r2SCAN meta-GGA run on O_i in a-In-Ga-Zn-O (In:Ga:Zn = 3:1:2), charge -1, with O bonded to Zn at 1.96 Å, In at 2.15 Å (remark: a learned potential made the glass; a lower form of another sort isn't counted; the holes would rather be in the valence band) finished: Bader charge of that O = -0.81 e
r2SCAN meta-GGA run on interstitial O in non-crystalline In-Zn oxide of metal ratio In:Zn = 5:1, charge -1, with O bonded to In at 2.25 Å, In at 2.28 Å, In at 2.28 Å, In at 2.33 Å (remark: a learned potential made the glass; a lower form of another sort isn't counted) finished: Bader charge of that O = -1.06 e